Calculated properties

tetragonal In2BPAs2 (I-4m2), Ge replacing B, sublattice concentration 1/5; SevenNet-l3i5 (machine-learned potential); ΔE_sub -1.52 eV
MgZnCd4O6 (Cm); DFT (PBE) (remark: doubtful: the gap is so narrow that the bands may be inverted); effective mass of electrons 0.08 m_0
Na4Li2MnCl8 (I4/mmm); RPBE; total magnetic moment per atom 0.33 μB per atom
rhombohedral MgCdTe2 (R3m), vanadium replacing Cd, biaxially strained by +0.75% in the (0001) plane ({111} in cubic notation), 14.3% replaced by vanadium; TASK; calculated ε(lowest unoccupied) − ε(highest occupied) 1.024 eV
α-WO3 (P4/ncc); DFT (PBEsol); calculated largest spacing between adjacent energy levels near the Fermi level 0.954 eV; calculated ε(lowest unoccupied) − ε(highest occupied) 0.954 eV [expt.: WO3 (P21/c): band gap 2.8 eV (approximate)]
SnGeSe4, sheet; r2SCAN meta-GGA; E_vac − E_CBM 5.54 eV
tetragonal ZrN (I4/mmm), -3% biaxial strain in the (001) plane; DFT (PBE); unit-cell parameter a 3.153 Å; length of lattice vector c 4.657 Å
orthorhombic MoSn3O8 (Cmmm); DFT (PBE); DOS near EF (about ±0.4 eV) 0.237 states/eV per atom; spin polarization around the Fermi energy 45.30 %; maximum site-projected spin moment 1.315 μ_B
(001)-oriented rock-salt HfN surface (Fm-3m), 18.0 Å thick; DFT-LDA (remark: doubtful: it includes the strain energy of another functional's geometry); surface energy γ 1.92 J/m2
(010)-oriented orthorhombic W2Co2BP surface (Pmn21), 17.5 Å thick; DFT (PBE) (remark: doubtful: it includes the strain energy of another functional's geometry); surface energy γ 2.67 J/m2
cubic Sr2ZrTiO6 (Fm-3m); DFT (PBE); ⟨ε∞⟩ 5.306; n∞ (orientational average) 2.304; linear birefringence (e-ray index minus o-ray index) 0.000
rhombohedral PdPtSTe (R3m), sheet, 1L; DFT-LDA; DOS near EF (about ±0.2 eV) 0.628 states/eV per atom
(100)-oriented monoclinic GeSi3 surface (C2), d_slab = 13.5 Å, hydrogen termination; DFT (PBE); calculated band gap Eg 0.00 eV
WMoS4 (P-6m2), neutral Mo vacancy, under +2% of biaxial strain in the (0001) plane, 24-atom cell, from the pure elements; DFT-LDA (remark: doubtful: it includes the strain energy of another functional's geometry); E_form 7.05 eV
orthorhombic tridymite (SiO2) (C2221); DFT-LDA; heat of formation -3.00 eV atom⁻¹ [expt.: SiO2 (alpha, P3121): formation enthalpy -910.94 kJ/mol, or -3.1471 eV/atom (298 K)]
WMo (C2/m), (100) surface, 8.9 Å film; DFT (PBEsol); DOS near EF (about ±0.2 eV) 0.801 states/eV per atom